* KEuPS<sub>4</sub> (#11): HSE06 theoretical band-gap energy 2.14 eV
* BaIn<sub>4</sub>I<sub>6</sub> (#8): r2SCAN+rVV10 average net Bader charge per Ba atom 1.49 e, average net Bader charge per In atom 0.61 e, average net Bader charge per I atom -0.66 e
* NiGa<sub>4</sub> (#229): r2SCAN modulus of rigidity 42.0 GPa, Young's modulus 109 GPa, Poisson coefficient 0.30, mass per unit volume 6.64 g/cm³, bulk modulus B 90.8 GPa, A^U 0.00
* CaMnSn<sub>2</sub>Br<sub>8</sub> (#10): HSE06 theoretical minimum direct energy gap 3.26 eV, bandgap calculated with spin–orbit coupling (SOC) 3.18 eV
* La<sub>6</sub>IrO<sub>12</sub> (#148): r2SCAN modulus of rigidity 52.2 GPa, Young's modulus 138 GPa, Poisson coefficient 0.32, mass per unit volume 6.64 g/cm³, bulk modulus B 130 GPa, A^U 0.05
* Ni2FeSbO6 (R3): r2SCAN+U stiffness matrix element C<sub>15</sub> 3.7 GPa
* Sc<sub>2</sub>NiRh<sub>3</sub> (#166): r2SCAN density of electronic states at ε<sub>F</sub> 0.70 per eV per atom
* K2HgPdBr6 (P21/c): r2SCAN+rVV10 minimum Pd–Br interatomic distance 2.46 Å, minimum Hg–Br interatomic distance 2.50 Å, minimum K–Br interatomic distance 3.28 Å
* VFe<sub>5</sub>Rh<sub>6</sub> (#10): r2SCAN ω<sub>p</sub> 3.58 eV, RMS Fermi velocity 3.25 ×10⁵ m/s, product of electrical resistivity ρ and carrier mean free path λ 16.3 ×10⁻¹⁶ Ω m², plasma frequency along the direction where it is lowest 2.91 eV, maximum plasma energy ħω_p 4.09 eV, resistivity × MFP along the best axis 13.3 ×10⁻¹⁶ Ω m²
* CsTl<sub>3</sub>F<sub>6</sub> (#14): r2SCAN n(Cs 5p) per atom summed over filled states 5.9, centre of gravity of the occupied Cs 5p states with respect to the top of the valence band -6.07 eV, n(Tl 6s) per atom summed over filled states 1.4, centre of gravity of the occupied Tl 6s states with respect to the top of the valence band -2.55 eV, n(Tl 6p) per atom summed over filled states 0.5, centre of gravity of the occupied Tl 6p states with respect to the top of the valence band -2.96 eV
* LiH<sub>2</sub>SI (#51): r2SCAN+rVV10 shifted to the HSE06 gap photon energy at which the direct absorption coefficient reaches 1 μm⁻¹ 4.98 eV, theoretical offset of the absorption onset above the band gap 0.28 eV, photon energy at which the direct absorption coefficient reaches 10 μm⁻¹ 5.21 eV, direct contribution to the absorption coefficient at 589 nm 0.00 per μm, ideal solar cell efficiency for a 0.5 μm thick absorber with direct absorption only 0.0 %
* CaFeV(P2O7)2 (P1): HSE06 maximum absolute site-projected moment within Fe spheres 4.09 μ_B, maximum absolute site-projected moment within V spheres 1.51 μ_B